When BaF<sub>2</sub>(111) [Fm-3m]/CdCl<sub>2</sub>(0001) [R-3m] is calculated with r2SCAN+rVV10, the work of interfacial separation is 0.194 J/m², the closest atomic contact across the interface is 3.03 angstrom and the interface dipole is 0.260 eV. We ran HSE06 + SOC on the Zn<sub>0.5625</sub>Cd<sub>0.4375</sub>Se/MgS heterojunction, strained to Zn<sub>0.625</sub>Cd<sub>0.375</sub>Se (001) and found that its conduction band step from Zn<sub>0.5625</sub>Cd<sub>0.4375</sub>Se to MgS is 1.10 eV, its valence band step from MgS to Zn<sub>0.5625</sub>Cd<sub>0.4375</sub>Se is 1.44 eV, its calculated energy gap of Zn<sub>0.5625</sub>Cd<sub>0.4375</sub>Se is 1.80 eV and its calculated energy gap of MgS is 4.33 eV. We ran r2SCAN+rVV10 on Fd-3m LaNi2(110) on F-43m AlSb(110) and found that its closest atomic contact across the interface is 2.31 angstrom and its interface dipole is -1.67 eV. We ran r2SCAN+rVV10 with HSE06 band edges on LiI(100) [Fm-3m] grown on KDyS<sub>2</sub>(0001) [R-3m], coincidence cell 3 (remark: 4f levels left out) and found that its valence band step from KDyS<sub>2</sub> to LiI is -3.49 eV and its conduction band step from KDyS<sub>2</sub> to LiI is -1.69 eV. We ran DFT-r2SCAN on the a-ZrO<sub>2</sub>/IrPt interface (remark: a learned potential made the glass; this method failed a lab check: effective work function on HfO₂) and found that its metal gate effective work function is 5.04 eV. When monolayer BiOCl on ZrC(100) is calculated with r2SCAN+rVV10, the rigid work of separation is 0.394 J/m², the monolayer–substrate separation is 3.01 angstrom, the contact work function is 4.16 eV and the vacuum level (VL) shift due to the added sheet is 0.187 eV. We ran DFT-PBEsol on Sc<sub>6</sub>Hf<sub>2</sub>N (Fm-3m, no. 225) and found that its mass per unit volume is 5.77 g/cm³, its decomposition energy ΔE<sub>d</sub> (compound minus competing phases) is 148 meV per atom and its DOS at E<sub>F</sub> is 1.58 per eV per atom. We ran r2SCAN+rVV10 on the LiTaO<sub>3</sub>(10−10) (lithium niobate type)–Os(0001) interface (remark: this method failed a lab check: a work of adhesion's change between two substrates) and found that its work of separation (WoS) is 1.38 J/m², its work of adhesion (capped at twice the metal surface energy) is 1.38 J/m² and its wetting angle θ is 128 °. We ran r2SCAN+rVV10 on NaF(100) [Fm-3m]/Ca<sub>4</sub>As<sub>2</sub>O(001) [I4/mmm] and found that its work of interfacial separation is 0.595 J/m², its closest atomic contact across the interface is 2.32 angstrom and its interface dipole is -1.40 eV. When PtSi on GaSb(110) is calculated with DFT-r2SCAN, the interfacial energy is 0.441 J/m². When the Hg<sub>0.5</sub>Zn<sub>0.5</sub>Se/AlAs<sub>0.8125</sub>P<sub>0.1875</sub> heterojunction, strained to In<sub>0.25</sub>Ga<sub>0.75</sub>As (110) is calculated with HSE06 + SOC (remark: this method failed a lab check: barrier for electrons), the conduction band step from Hg<sub>0.5</sub>Zn<sub>0.5</sub>Se to AlAs<sub>0.8125</sub>P<sub>0.1875</sub> is 1.03 eV. We ran r2SCAN+rVV10 on V(110) [Im-3m]/GaSb(110) [F-43m] and found that its closest atomic contact across the interface is 2.51 angstrom and its interface dipole is 0.597 eV. We ran r2SCAN+rVV10 with HSE06 band edges on TiS<sub>3</sub>(001) [P2<sub>1</sub>/m] grown on MgNb<sub>2</sub>O<sub>6</sub>(010) [Pbcn] and found that its valence band step from MgNb<sub>2</sub>O<sub>6</sub> to TiS<sub>3</sub> is 2.07 eV and its conduction band step from MgNb<sub>2</sub>O<sub>6</sub> to TiS<sub>3</sub> is -2.02 eV. When NaBr(100) [Fm-3m] grown on Ba<sub>3</sub>In<sub>2</sub>O<sub>6</sub>(001) [I4/mmm] is calculated with r2SCAN+rVV10 with HSE06 band edges, the valence band step from Ba<sub>3</sub>In<sub>2</sub>O<sub>6</sub> to NaBr is -0.228 eV and the conduction band step from Ba<sub>3</sub>In<sub>2</sub>O<sub>6</sub> to NaBr is 2.99 eV. We ran r2SCAN+rVV10 on Fe(100) [Im-3m]/NdOCl(001) [P4/nmm] and found that its closest atomic contact across the interface is 2.66 angstrom and its interface dipole is -0.0274 eV. When AgCl(100) [Fm-3m] with an YP(100) [Fm-3m] overlayer is calculated with r2SCAN+rVV10 with HSE06 band edges (remark: this method failed a lab check: a barrier's change between two metals on one substrate), the Schottky barrier height for electrons is 0.159 eV and the Schottky barrier height for holes is 2.20 eV.